{"compound": "CsRbNa2O4", "space_group": "P-3m1", "system": "temperature: 300", "method": "PET-OMat, anharmonic (SCPH), static frequency at 300 K (on a structure that the potential relaxed and DFT didn't)", "static frequency of the lowest Γ-point optical phonon at 300 K from SCPH with a machine-learned potential [cm⁻¹]": 46}
{"compound": "HfW3O8", "space_group": "P3m1", "system": "temperature: 300", "method": "PET-MAD, anharmonic (SCPH), static frequency at 300 K, on a structure that the potential relaxed and DFT didn't", "static frequency of the lowest Γ-point optical phonon at 300 K from SCPH with a machine-learned potential [cm⁻¹]": 123}
{"compound": "spinel HgIn2S4", "system": "temperature: 300", "method": "PET-OMAD, anharmonic (SCPH), static frequency at 300 K, on a structure that the potential relaxed and DFT didn't", "static frequency of the lowest Γ-point optical phonon at 300 K from SCPH with a machine-learned potential [cm⁻¹]": 43}
{"compound": "SnGeTe2", "space_group": "R-3m", "system": "temperature: 300", "method": "PET-OMAD, anharmonic (SCPH), static frequency at 300 K (on a structure that the potential relaxed and DFT didn't)", "static frequency of the lowest Γ-point optical phonon at 300 K from SCPH with a machine-learned potential [cm⁻¹]": 39}
{"compound": "NaAg2BiCl6", "space_group": "C2/m", "system": "temperature: 300", "method": "PET-OMAD, anharmonic (SCPH), static frequency at 300 K (on a structure that the potential relaxed and DFT didn't)", "static frequency of the lowest Γ-point optical phonon at 300 K from SCPH with a machine-learned potential [cm⁻¹]": 32}
{"compound": "Na3AgSe2", "space_group": "P-4m2", "system": "temperature: 300", "method": "PET-MAD, anharmonic (SCPH), static frequency at 300 K, on a structure that the potential relaxed and DFT didn't", "static frequency of the lowest Γ-point optical phonon at 300 K from SCPH with a machine-learned potential [cm⁻¹]": 52}
{"compound": "Cs2Zr2O5", "space_group": "C2/m", "system": "temperature: 300", "method": "PET-MAD, anharmonic (SCPH), static frequency at 300 K, on a structure that the potential relaxed and DFT didn't", "static frequency of the lowest Γ-point optical phonon at 300 K from SCPH with a machine-learned potential [cm⁻¹]": 41}
{"compound": "Li2TlInO4", "space_group": "I-4m2", "system": "temperature: 300", "method": "PET-OMAD, anharmonic (SCPH), static frequency at 300 K (on a structure that the potential relaxed and DFT didn't)", "static frequency of the lowest Γ-point optical phonon at 300 K from SCPH with a machine-learned potential [cm⁻¹]": 106}
{"compound": "Pb2AcF7", "space_group": "I4/mmm", "system": "temperature: 300", "method": "PET-OMat, anharmonic (SCPH), static frequency at 300 K (on a structure that the potential relaxed and DFT didn't)", "static frequency of the lowest Γ-point optical phonon at 300 K from SCPH with a machine-learned potential [cm⁻¹]": 34}
{"compound": "PbSn2GeTe4", "space_group": "R3m", "system": "temperature: 300", "method": "PET-OMAD, anharmonic (SCPH), static frequency at 300 K (on a structure that the potential relaxed and DFT didn't)", "static frequency of the lowest Γ-point optical phonon at 300 K from SCPH with a machine-learned potential [cm⁻¹]": 42}
{"compound": "Be4TeO7", "space_group": "F-43m", "system": "temperature: 300", "method": "PET-MAD, anharmonic (SCPH), static frequency at 300 K, on a structure that the potential relaxed and DFT didn't", "static frequency of the lowest Γ-point optical phonon at 300 K from SCPH with a machine-learned potential [cm⁻¹]": 175}
{"compound": "TlAcF6", "space_group": "R-3", "system": "temperature: 300", "method": "PET-OMat, anharmonic (SCPH), static frequency at 300 K (on a structure that the potential relaxed and DFT didn't)", "static frequency of the lowest Γ-point optical phonon at 300 K from SCPH with a machine-learned potential [cm⁻¹]": 65}